1. Y₆ScAlN₈ (P2/m): r²SCAN-L onset of strong absorption (10 per μm) 1.469 eV, reflectance at 589 nm 28.13 %, refractive index at 589 nm 2.972, extinction coefficient at 589 nm 0.874, refractive index at 193 nm 2.508, extinction coefficient at 193 nm 1.416
2. Pb4CdTe5 (I4/mmm): DFT-PBEsol onset of strong absorption (10 per μm) 1.109 eV, reflectance at 589 nm 67.85 %, refractive index at 589 nm 4.678, extinction coefficient at 589 nm 5.095, refractive index at 193 nm 1.392, extinction coefficient at 193 nm 1.785
3. MgCdGe₂O₄ (Pmm2): sX-LDA onset of strong absorption (10 per μm) 1.847 eV, reflectance at 589 nm 28.03 %, refractive index at 589 nm 2.907, extinction coefficient at 589 nm 0.945, refractive index at 193 nm 1.829, extinction coefficient at 193 nm 0.961
4. monoclinic CaGe₂O₅, pressure: 12 GPa: DFT-HSE06 onset of strong absorption (10 per μm) 6.502 eV, reflectance at 589 nm 8.431 %, refractive index at 589 nm 1.818, extinction coefficient at 589 nm 0.000, refractive index at 193 nm 2.124, extinction coefficient at 193 nm 0.145